{"compound": "ordered Hf₀.₂₅Zr₀.₇₅Si₂", "space_group": "Cm", "system": "Imm2 configuration", "method": "PET-MAD-S 1.6 (machine-learned potential)", "cell volume per atom [A^3/atom]": 17}
{"compound": "MnRu2In3", "space_group": "P4/mmm", "method": "DFT-r2SCAN", "wavenumber of the lowest-lying optical phonon at the Brillouin zone centre (negative if imaginary) [cm-1]": 81.32}
{"compound": "CSe₂", "space_group": "P4₂/mnm", "method": "rVV10", "cell volume per atom [A^3/atom]": 29}
{"compound": "Sr₂LuFeO₆ (strontium lutetium iron oxide)", "space_group": "Fm3̄m", "system": "-1% biaxial strain parallel to (001)", "method": "DFT-r2SCAN", "remark": "not the ground state", "cell volume per atom [A^3/atom]": 13}